Task: estimate the transition-state theory on r²SCAN+rVV10 (no better than guessing on published processes) result for the initial uptake of HfI4 after the inhibitor 3-hexyne (100 Pa; a layer with a one-molecule gap in each cell wherever it stays) on bare Cu(111) versus amorphous HfO2 with 6.7 OH per nm² (precursor at 10 Pa) (remark: this method missed its lab check on sticking probabilities; first steps on ideal surfaces, not a film's selectivity; one patch of a glass that a learned potential made; this approach missed its lab check on selectivity; uptake on Cu(111) may be too high; uptake on HfO2 may be too high).
Answer: log10 of the relative uptake rate on Cu(111) versus HfO₂ at 250 °C 0.0 and log10 of the relative uptake rate on Cu(111) versus HfO₂ at 350 °C 0.0